DFT results

Task: estimate the perturbation theory (r2SCAN) result for monoclinic Ag2MgSiSe4 [Pc, monoclinic] (temperature: 600, bands: hse06, carriers: electrons, doping: 19).
Answer: electronic relative permittivity ε_el provided to AMSET 6.0

Q: What does perturbation theory (r2SCAN) give for tetragonal CuZn2GaS4 [I-42m, tetragonal]?
A: The electronic relative permittivity ε_el provided to AMSET is 6.3.

Q: What does perturbation theory (r2SCAN) give for orthorhombic RbSn3As3 [Pnma, orthorhombic] (temperature: 900, bands: hse06, carriers: holes, doping: 19)?
A: The electronic relative permittivity ε_el provided to AMSET is 11.3.

Q: What does perturbation theory (r2SCAN) give for clinopyroxene MgGeO3?
A: The electronic relative permittivity ε_el provided to AMSET is 3.2.

Q: What does perturbation theory (r2SCAN) give for CaCd2S3 [Imm2]?
A: The electronic relative permittivity ε_el provided to AMSET is 4.6.

Q: What does perturbation theory (r2SCAN) give for orthorhombic AgHgSI [P212121, orthorhombic]?
A: The electronic relative permittivity ε_el provided to AMSET is 5.6.

Task: estimate the perturbation theory (r2SCAN) result for orthorhombic Rb2SiAs2 [Ibam, orthorhombic].
Answer: electronic relative permittivity ε_el provided to AMSET 5.5

Task: estimate the perturbation theory (r2SCAN) result for rhombohedral ZnAlAsSe [R3m, rhombohedral].
Answer: electronic relative permittivity ε_el provided to AMSET 7.3

Task: estimate the perturbation theory (r2SCAN) result for orthorhombic AgInS2 [Pna21, orthorhombic].
Answer: electronic relative permittivity ε_el provided to AMSET 6.4

Q: What does perturbation theory (r2SCAN) give for Bi2CdO2Se2 [P-4m2] (temperature: 900, bands: hse06, carriers: electrons, doping: 19)?
A: The electronic relative permittivity ε_el provided to AMSET is 9.2.

Task: estimate the perturbation theory (r2SCAN) result for tetragonal In2AlP3 [I-4m2, tetragonal].
Answer: electronic relative permittivity ε_el provided to AMSET 8.7

Q: What does perturbation theory (r2SCAN) give for monoclinic Sn2P2Se6 [Pc, monoclinic]?
A: The electronic relative permittivity ε_el provided to AMSET is 9.3.

Q: What does perturbation theory (r2SCAN) give for orthorhombic CuMgInTe3 [C2221, orthorhombic] (temperature: 600, bands: hse06, carriers: holes, doping: 19)?
A: The electronic relative permittivity ε_el provided to AMSET is 8.6.

Task: estimate the perturbation theory (r2SCAN) result for cubic BaZrO3.
Answer: electronic relative permittivity ε_el provided to AMSET 4.5

Task: estimate the perturbation theory (r2SCAN) result for rhombohedral ZnInAsS [R3m, rhombohedral] (temperature: 600, bands: hse06, carriers: holes, doping: 19).
Answer: electronic relative permittivity ε_el provided to AMSET 8.4

Q: What does perturbation theory (r2SCAN) give for orthorhombic Mg3CdO4 [Pmn21, orthorhombic]?
A: The electronic relative permittivity ε_el provided to AMSET is 3.3.

Q: What does perturbation theory (r2SCAN) give for monoclinic TlIn5S7 [P21/m, monoclinic] (temperature: 900, bands: hse06, carriers: holes, doping: 19)?
A: The electronic relative permittivity ε_el provided to AMSET is 8.0.

Q: What does perturbation theory (r2SCAN) give for orthorhombic Th2Se5 [Pbcn, orthorhombic]?
A: The electronic relative permittivity ε_el provided to AMSET is 19.4.

Task: estimate the perturbation theory (r2SCAN) result for SbAs3Te6 [P21/m].
Answer: electronic relative permittivity ε_el provided to AMSET 24.9

Q: What does perturbation theory (r2SCAN) give for hexagonal Ba2Zn2Sb2O [P63/mmc, hexagonal] (temperature: 600, bands: hse06, carriers: holes, doping: 19)?
A: The electronic relative permittivity ε_el provided to AMSET is 10.6.

Q: What does perturbation theory (r2SCAN) give for tetragonal Zn5Se4S [I-4, tetragonal] (temperature: 900, bands: hse06, carriers: holes, doping: 19)?
A: The electronic relative permittivity ε_el provided to AMSET is 6.2.

Task: estimate the perturbation theory (r2SCAN) result for tetragonal BaO2 [I4/mmm].
Answer: electronic relative permittivity ε_el provided to AMSET 3.4

Q: What does perturbation theory (r2SCAN) give for orthorhombic Bi3GaS6 [Cmc21, orthorhombic]?
A: The electronic relative permittivity ε_el provided to AMSET is 10.9.

Q: What does perturbation theory (r2SCAN) give for tetragonal ScInS3 [I41/amd, tetragonal] (temperature: 600, bands: hse06, carriers: electrons, doping: 19)?
A: The electronic relative permittivity ε_el provided to AMSET is 6.3.

Q: What does perturbation theory (r2SCAN) give for Cu2ZnSnS4 [I-4]?
A: The electronic relative permittivity ε_el provided to AMSET is 9.3.

Q: What does perturbation theory (r2SCAN) give for tetragonal Ag2ZnGeTe4 [I-4, tetragonal] (temperature: 600, bands: hse06, carriers: holes, doping: 19)?
A: The electronic relative permittivity ε_el provided to AMSET is 11.8.

Q: What does perturbation theory (r2SCAN) give for orthorhombic Ag2SnSe2S [Cmc21, orthorhombic]?
A: The electronic relative permittivity ε_el provided to AMSET is 9.4.

Q: What does perturbation theory (r2SCAN) give for rhombohedral HgCd4Te5 [R3m, rhombohedral] (temperature: 600, bands: hse06, carriers: holes, doping: 19)?
A: The electronic relative permittivity ε_el provided to AMSET is 8.7.

Task: estimate the perturbation theory (r2SCAN) result for triclinic Ge2SeS [P-1, triclinic].
Answer: electronic relative permittivity ε_el provided to AMSET 11.7

Task: estimate the perturbation theory (r2SCAN) result for tetradymite Bi2Te2S.
Answer: electronic relative permittivity ε_el provided to AMSET 17.7

Q: What does perturbation theory (r2SCAN) give for tetragonal RbInTe2 [I4/mcm, tetragonal]?
A: The electronic relative permittivity ε_el provided to AMSET is 6.4.

Q: What does perturbation theory (r2SCAN) give for monoclinic ZnTeO4 [P2/c, monoclinic]?
A: The electronic relative permittivity ε_el provided to AMSET is 4.3.